DFT results

[r²SCAN] B20 RuGe: theoretical volume deformation potential aV of the bandgap = -0.55 eV, pressure coefficient of the energy gap (dE_g/dp) = 2.9 meV per GPa, theoretical volume deformation potential of the minimum direct band gap = -1.06 eV
[r²SCAN] AlSiCN (#156): theoretical volume deformation potential aV of the bandgap = 0.15 eV, pressure coefficient of the energy gap (dE_g/dp) = -0.7 meV per GPa, theoretical volume deformation potential of the minimum direct band gap = -8.87 eV
[r²SCAN] NbBO4 (#141): theoretical volume deformation potential aV of the bandgap = -6.40 eV, pressure coefficient of the energy gap (dE_g/dp) = 23.4 meV per GPa, theoretical volume deformation potential of the minimum direct band gap = -6.05 eV